Simulation summary

Calculations on Ge3Sn (P3m1, #156) with WC yield a DOS within ~0.2 eV of EF of 0.198 states/eV per atom.